Simulation summary

DFT (r2SCAN) run on CuAl2 (space group I4/mcm), I trapped at a vacancy of Cu, I with 3 Cu and 10 Al neighbors, one Al leaving its site to form the antisite Al_Cu (remark: not checked against measurements; the small cell strains the interstitial, raising its energy) finished: ZPE-uncorrected E_bind(I_i–vacancy) with attraction taken as positive = 2.14 eV, binding energy Eb between the vacancy and the I interstitial (zero-point vibrations included, positive if binding is favourable) = 2.15 eV